Calculated properties

Ni2PtF8 [C2/m] / PBEsol+SOC (remark: not the ground state) / maximum site-projected spin moment 1.656 Bohr magnetons / maximum absolute site-resolved orbital moment m<sub>orb</sub> 0.161 Bohr magnetons
ScGaN<sub>2</sub> (10-10) [R-3m, #166], 3.6 Å thick / GAM (remark: doubtful: it includes the strain energy of another functional's geometry) / surface energy 1.28 J/m2
Hf<sub>2</sub>SnSe<sub>5</sub>Te [Cm, #8] / r²SCAN+rVV10 (remark: doubtful: it includes the strain energy of another functional's geometry) / formation energy -1.08 eV atom⁻¹
Zr<sub>3</sub>CoSi<sub>3</sub> [C2/m, #12], neutral V<sub>Zr</sub> defect (10-fold site), pure-element reservoirs, 42-atom supercell / BEEF-vdW (remark: doubtful: it includes the strain energy of another functional's geometry) / ΔE<sub>f</sub> 3.76 eV
YRh4NiGa2 [P4/mmm], neutral Ga vacancy (8-fold site), 32-atom cell / r2SCAN / average displacement of first-nearest-neighbor atoms away from the defect site -0.031 Å / largest displacement of a host atom 0.056 Å
Ca<sub>2</sub>RhNi<sub>3</sub>Sb<sub>4</sub> [C222, #21], Pd<sub>Ni</sub> defect (4-fold site), 1-in-9 replacement / PBEsol / energy of substitution -0.75 eV
Ba<sub>2</sub>Bi<sub>2</sub>O<sub>7</sub> [Imma, #74], Ge<sub>Bi</sub> defect (site 1 of 2), 1-in-8 replacement / PBEsol / energy of substitution -0.32 eV
HfTa5W6 [Immm], (001) surface, 13.7 Å film / r2SCAN / ⟨d<sub>NN</sub>⟩ 2.761 Å / extent of the slab's atomic coordinates along the surface normal 11.38 Å / smallest interatomic separation 2.734 Å